Simulation summary

crystal  symmetry  case  method  computed band gap [eV]  measured
wurtzite CdSe  P63mc  -0.75% uniaxial strain along [11-20]  LDA  0.40  unstrained CdSe (hexagonal, P63mc): band gap = 1.74 eV